Crystal; Case; Method; Remark; Result
adsorbed Al(CH3)ClF on Al/Ru-terminated RuAl(110); -; r2SCAN+rVV10//rev-vdW-DF2; "the same calculation in rev-vdW-DF2 missed its lab check on binding energies; the slab's lower magnetic state isn't used"; "adsorption free energy in the harmonic approximation at 200 °C and 10 Pa -0.86 eV; adsorption free energy in the harmonic approximation at 300 °C and 10 Pa -0.59 eV; adsorption free energy in the harmonic approximation at 400 °C and 10 Pa -0.33 eV"
reaction Ru(MeCp)2* → Ru(cyclo[C(CH2)CHCHCHCH])(MeCp)* + H* on Ru(0001) precovered with 7.5 O per nm²; 1.59 nm² surface supercell; harmonic transition-state theory on RPBE//rev-vdW-DF2; "the barrier may be too high, as the path starts above the reactants' lowest state; any barrier to entering the layer is left out; may be too fast, as any rise to the separated fragments isn't counted"; log10(reaction probability per collision from the gas) at 300 °C, site blocking by the layer ignored -18.6
pristine (0001) facet of hexagonal-phase La2O3; "surface O atom (bonded to 3 La, and to Hf of the adsorbate; 0.5 Å above the adsorbate-free surface's top heavy atom) beside intact adsorbed HfCp(NMe2)3, coverage 0.83 × 10¹⁴ cm⁻²"; HSE06 ΔSCF on r2SCAN+rVV10 geometries; "its lab check passed, but had no case like this; a little less sure, as it converged slowly"; O 1s core-level binding energy (CLBE, from the surface's pre-adsorption vacuum level, aligned to one measured peak) 533.86 eV
wurtzite AlN co-doped with B (4.17% of cation sites) and Lu (4.17% of cation sites); no applied stress, one quasirandom Al44B2Lu2N48 supercell, lowest-energy route found for polarity inversion of 48 f.u., path unconstrained; HSE06 on r2SCAN+rVV10 geometries; -; theoretical band gap Eg (at the transition state) 4.91 eV
α-cristobalite SiO2(101) with 4.9 single silanols per nm²; band of the torsion of OH bonded to Si (one mode per cell) at the reacting site after the step Zn-O-H* + Hf(NMe2)4 → Zn-O-Hf(NMe2)3* + HNMe2 (earlier: ZnMe2 binds at O-H and loses Me as CH4, then H2O replaces the grafted group's Me with OH, releasing CH4), 1.6 nm² cell; PBEsol; "not checked against measurements; the product may have lower forms; rough, from few k-points"; per-cell infrared absorption intensity summed over x and y in the surface plane 28 km/mol
O vacancy holding one H in amorphous In-W oxide (In:W = 5:1); -; HISS; "a learned potential made the glass; not checked against measurements; leaves out levels buried in the valence band; some of its traps are shallow in r2SCAN, and may ionise in a larger cell"; scatter (standard deviation) over sites of the occupied Kohn-Sham defect level, q = -1 0.47 eV
the reaction MoCl4* + Si* → MoCl3* + SiCl* on Mo(321) precovered with 5.4 Si per nm²; 1.11 nm² cell; r2SCAN+rVV10//rev-vdW-DF2; "the same calculation in rev-vdW-DF2 missed its lab check on clean surfaces' barriers; it may split as it lands"; activation energy relative to the separately adsorbed reactants 0.33 eV
Co at the Cu(111)/Mo(110) coincidence interface; A = 1.11 nm² per solute, coincidence lattice of 10:8 surface meshes, azimuthal rotation 5.3°, Mo strained by 0.3% and -1.7%; r²SCAN; "not checked against measurements; an idealized interface, with no sites tried inside the Mo"; impurity segregation energy from substitutional solution in bulk copper, energetically most favourable site (negative if bound) -0.24 eV